Simulation summary

Within PET-OMAD-S (machine-learned potential), 4H-silicon carbide(10-10) in P63mc (8.0-Å-thick slab passivated with hydrogen) is found to have a γ (relative to bulk and molecular H2) of -0.030 J m⁻². Within GGA-PBEsol, zinc blende SiGe(110) in F-43m (7.9-Å-thick slab passivated with hydrogen) (remark: doubtful: it includes the strain energy of another functional's geometry) is found to have a γ (relative to bulk and molecular H2) of 0.252 J m⁻². diamond-cubic germanium(001) (8.5-Å-thick slab passivated with hydrogen) was studied in GGA-PBEsol, where its γ (relative to bulk and molecular H2) equals 0.600 J m⁻². GeSi3(100) in Fmm2 (11.7-Å-thick slab passivated with hydrogen) was studied in DFT-LDA, where its γ (relative to bulk and molecular H2) equals 0.065 J m⁻². Within r²SCAN, Sn2GeSi(11-20) in R3m (8.5-Å-thick slab passivated with hydrogen) (remark: doubtful: it includes the strain energy of another functional's geometry) is found to have a γ (relative to bulk and molecular H2) of 0.118 J m⁻². Within GGA-PBE, the (111) face of cubic diamond (carbon) (10.3-Å-thick slab passivated with hydrogen) is found to have a γ (relative to bulk and molecular H2) of -0.971 J m⁻². Within DFT-LDA, SnSi2Ge3(010) in Imm2 (6.0-Å-thick slab passivated with hydrogen) is found to have a γ (relative to bulk and molecular H2) of 0.194 J m⁻². diamond cubic silicon(110) in Fd-3m (9.6-Å-thick slab passivated with hydrogen) was studied in SevenNet-0 (machine-learned potential), where its γ (relative to bulk and molecular H2) equals -0.038 J m⁻². Within r²SCAN, the (010) surface of Si3GeSn2 in Imm2 (8.3 Å film, hydrogen-capped) (remark: doubtful: it includes the strain energy of another functional's geometry) is found to have a γ (relative to bulk and molecular H2) of 0.263 J m⁻². SnGe(11-20) in P63mc (8.6-Å-thick slab passivated with hydrogen) was studied in PBE+D3(BJ) (remark: doubtful: it includes the strain energy of another functional's geometry), where its γ (relative to bulk and molecular H2) equals 0.562 J m⁻². SnSiGe2(11-20) in R3m (8.2-Å-thick slab passivated with hydrogen) was studied in PET-OMat-S (machine-learned potential), where its γ (relative to bulk and molecular H2) equals 0.154 J m⁻². Within r²SCAN, the (100) surface of SnSi3 in P2/m (5.7 Å film, hydrogen-capped) is found to have a γ (relative to bulk and molecular H2) of 0.222 J m⁻². α-tin(111) (11.5-Å-thick slab passivated with hydrogen) was studied in SevenNet-0 (machine-learned potential), where its γ (relative to bulk and molecular H2) equals 0.297 J m⁻². SnGe3(11-20) in R3m (8.3-Å-thick slab passivated with hydrogen) was studied in GGA-PBEsol, where its γ (relative to bulk and molecular H2) equals 0.355 J m⁻².